| crystal | space group | system | theory | remark | result | observed |
|---|---|---|---|---|---|---|
| B1 Ir1 Li1 | #70 | - | PBE | - | formation energy -0.45 eV/atom | - |
| Fe7 Mn2 Pt3 Si8 | #47 | - | PBE | - | volume 11.8 Å³/atom | - |
| Ba4 In1 Nb1 O8 | #65 | - | r²SCAN | - | magnetic moment 0.00 μB/atom | - |
| Be1 O6 P2 | #96 | - | G0W0@r2SCAN | - | least direct gap by G0W0 from r2SCAN 9.87 eV; excess of the least direct gap over the band gap by G0W0 from r2SCAN 0.00 eV | - |
| CeAcSc2O6 | Pmc21 | - | r2SCAN+U | the magnetic order is undecided | magnetic moment 0.10 μB/atom | - |
| Cu1 H4 Ni2 O10 Sb2 | #14 | - | r²SCAN | - | largest atomic moment 1.65 μB; magnetisation 0.00 T; lead of parallel spins over the best other order -8 meV per magnetic atom | - |
| Cd1 K2 N12 | #121 | - | the Bethe-Salpeter equation (on r2SCAN's bands) | - | binding energy of the lowest singlet exciton by the Bethe-Salpeter equation 3.635 eV; height of the first bright exciton above the lowest singlet 651 meV; total oscillator strength of the first bright exciton 0.13 per nm³; best-polarised oscillator strength of the first bright exciton 0.2 per nm³; height of the lowest singlet exciton above the lowest triplet 706.7 meV | - |
| Na2 S2 Zn1 | #72 | - | PBE | - | calculated band gap 2.37 eV | - |
| Hf9 Os1 Re3 Y1 | #194 | - | r²SCAN | - | volume 20.4 Å³/atom | - |
| K1 Mn2 P2 | #139 | - | r²SCAN | - | largest atomic moment 3.45 μB; magnetisation 0.00 T; size of the spin polarisation at Fermi level 0.0 %; lead of parallel spins over the best other order -297 meV per magnetic atom | - |
| La2 O6 Ru1 V1 | #14 | - | r2SCAN+U | - | density 7.08 g/cm³; energy above competing phases 107 meV/atom | - |
| Rb2 S5 Tl8 | #97 | - | PBEsol | - | density 7.40 g/cm³ | - |
| La2 Rh1 Tl8 | #123 | - | r²SCAN | - | volume 27.0 Å³/atom | - |
| Br1 I3 Nb1 | #2 | - | HSE06 | - | calculated least direct gap 1.44 eV | - |
| F3 Na1 Ni1 | #221 | - | r2SCAN+rVV10 | - | magnetic moment 0.00 μB/atom | F3 Na1 Ni1 (phase not stated): saturation moment per atom = 0.0118 μB (in a saturating field, 77 K, weak ferromagnetic moment of canted antiferromagnet) |
| La(CN2)I | P21/m | - | r2SCAN+rVV10 | - | density 5.10 g/cm³; cohesive energy 5.76 eV/atom | - |
| Cu1 Li1 O2 | #14 | - | r²SCAN | - | volume 9.2 Å³/atom | - |
| HfNbN2 | P4/mmm | no spin | r²SCAN | - | formation energy -1.50 eV/atom | - |
| RbBa5Sn2Bi | Amm2 | - | r2SCAN+rVV10 | - | volume 44.3 Å³/atom | - |
| Fe1 Li1 O6 Si2 | #15 | - | HSE06 | - | magnetic moment 0.00 μB/atom | - |
| As1 S2 Tl1 | #2 | no spin | r2SCAN+rVV10 | - | formation energy -0.30 eV/atom | - |
| I6 Na2 Tc1 | #148 | - | r2SCAN+rVV10 | - | density 4.69 g/cm³; energy above competing phases 8 meV/atom; cohesive energy 2.72 eV/atom | - |
| Cs1 Cu1 Np1 S3 | #63 | - | r²SCAN | - | largest atomic moment 2.98 μB; magnetisation 0.22 T; lead of parallel spins over the best other order 16 meV per magnetic atom | - |
| C15 LuRh₂ | #227 | - | r²SCAN | - | bulk modulus 179 GPa | - |